DFT results

| Crystal | Space group | Theory | Result | measured |
|---|---|---|---|---|
| V$_{2}$WO$_{7}$ | P2$_{1}$/c | r2SCAN+U+rVV10 | calculated smallest valence-to-conduction band separation at the same k-point 1.08 eV | - |
| PbY$_{2}$ZrO$_{6}$ | R3 | DFT-HSE06 | calculated smallest valence-to-conduction band separation at the same k-point 4.05 eV | - |
| BaCu$_{3}$O$_{4}$ | P2/m | r2SCANh | calculated smallest valence-to-conduction band separation at the same k-point 2.38 eV; calculated density 6.39 g/cm3; energy relative to competing phases 98 meV/atom | - |
| CuBeO$_{2}$ | P4$_{2}$/mmc | r2SCANh | calculated smallest valence-to-conduction band separation at the same k-point 2.62 eV; calculated density 5.03 g/cm3 | - |
| Na$_{5}$Cd$_{2}$InZr$_{2}$O$_{10}$ | C2/m | DFT-HSE06 | calculated smallest valence-to-conduction band separation at the same k-point 4.19 eV; calculated density 5.21 g/cm3 | - |
| B$_{5}$C$_{2}$N$_{5}$ | P3m1 | DFT-r2SCAN | calculated smallest valence-to-conduction band separation at the same k-point 6.47 eV | - |
| Al2RhO5 | Cmcm | DFT-r2SCAN | calculated smallest valence-to-conduction band separation at the same k-point 0.30 eV | - |
| chalcopyrite CuGaSe$_{2}$ | - | DFT-HSE06 | calculated smallest valence-to-conduction band separation at the same k-point 1.35 eV; calculated SOC-corrected band gap 1.28 eV | band gap 1.68 eV (bulk), band gap 1.6 eV |